Simulation summary

LDA run on B2SbAs [P3m1] (remark: doubtful: it includes the strain energy of another functional's geometry) finished: energy relative to the Cm order with 44% unlike pairs = 10.27 meV/atom